DFT results

Cs2SnGe3O9 in P6_3/m, no. 176
functional: r2SCAN+rVV10
net magnetization: 0.0 μB/atom

rock-salt ScN in Fm-3m
functional: r2SCAN+rVV10
mass per unit volume: 4.33 g/cc
atomization energy per atom: 6.75 eV/atom
experiment: density = 4.21 g/cm³ (cubic, theoretical density), cohesive energy = 6.7 eV per atom (rock-salt)